Calculated properties

formula  functional  remark  Eth (thermochemical, 0 K) [eV]
the gas-phase dissociative ionization e⁻ + Te(NH2)(OtBu) → Te(NH2)⁺ + OtBu + 2 e⁻  r2SCAN-D4//ωB97X-D3(BJ)  not checked against measurements; a ground state's spin is unsure  10.28